Compound, System, Functional, Remark, Result
clean (110) surface of molybdenum, "N atom (in C3H11AlN; bonded to 3 C and Al) of reacted AlH3(NMe3) (split into C3H11AlN (on Mo) and H (on Mo)), coverage 0.89 per nm²", r2SCAN ΔSCF on r2SCAN+rVV10 geometries, not checked against measurements; other products may be lower, "initial-state part of the N 1s shift (relative to N bonded to 3 C and Al in gaseous AlH3(NMe3), after adding the adsorbate-free surface's work function) 1.95 eV"
clean (0001) surface of titanium, "N atom (in C4H10NSi; bonded to 2 C and Si) of reacted SiMe2(NMe2)2 (split into C4H10NSi (on Ti), 2 × H (on Ti) and C2H6N (on Ti)), coverage 0.84 per nm²", r2SCAN ΔSCF on r2SCAN+rVV10 geometries, not checked against measurements; other products may be lower, "initial-state part of the N 1s shift (relative to N bonded to 2 C and Si in gaseous SiMe2(NMe2)2, after adding the adsorbate-free surface's work function) 1.80 eV"
amorphous SiO2 with a surface Si-CH3 density of 4.1 nm⁻², "N atom (in a molecule with no bond to the surface; bonded to 2 C and Zr; one of 4 alike) of intact adsorbed Zr(NEtMe)4, coverage 0.69 per nm²", r2SCAN ΔSCF on r2SCAN+rVV10 geometries, "not checked against measurements; one small patch, and a learned potential made the glass", initial-state part of the N 1s shift (relative to N bonded to 2 C and Zr in gaseous Zr(NEtMe)4) -0.16 eV